First-principles data

## AsF3 in P63, species: H2O
r²SCAN+D4 results
−ΔE_rxn for H₂O uptake: 0.70 eV per molecule
first-step H₂O uptake by mass: 41.0 %

## SbSCl7 in P-1, species: H2O
r²SCAN+D4 results
−ΔE_rxn for H₂O uptake: 1.00 eV per molecule
first-step H₂O uptake by mass: 9.2 %

## BaSr₃SbI₅ in P2/m, species: H2O
r²SCAN+rVV10 results
−ΔE_rxn for H₂O uptake: 1.93 eV per molecule
first-step H₂O uptake by mass: 0.8 %

## Ca₂Ni₃F₁₂ in R3̄, species: H2O
r²SCAN+U results
−ΔE_rxn for H₂O uptake: 3.17 eV per molecule
first-step H₂O uptake by mass: 3.7 %

## Tl₃Co₄F₁₃ in I4/mmm, species: H2O
r2SCAN results
−ΔE_rxn for H₂O uptake: 0.70 eV per molecule
first-step H₂O uptake by mass: 8.2 %

## NaBa2PuO6 in P21/c, species: H2O, start: crystal
r2SCAN results
−ΔE_rxn for H₂O uptake: 0.65 eV per molecule
first-step H₂O uptake by mass: 24.0 %

## Cu3PS4 in Pmn21, species: H2O, start: crystal
r2SCAN results
−ΔE_rxn for H₂O uptake: 0.64 eV per molecule
first-step H₂O uptake by mass: 0.0 %

## MnMo₂O₇ in R3̄, species: H2O
r²SCAN+U results
−ΔE_rxn for H₂O uptake: 0.64 eV per molecule
first-step H₂O uptake by mass: 0.0 %

## CuMnF₄ in P1̄, species: H2O
r²SCAN+rVV10 results
−ΔE_rxn for H₂O uptake: 0.82 eV per molecule
first-step H₂O uptake by mass: 18.5 %